Rh(111) (clean surface), ordered monolayer of the amine C8H19N (R-NH2 → RNH2*, R = octyl), 5.36 molecules/nm², 1 per cell
functional: BEEF-vdW on rev-vdW-DF2 geometries
remark: not checked against measurements
energy change per molecule on reaction of the gas with the uncoated surface (negative if energy is released): -1.09 eV
work function of the bare surface: 5.36 eV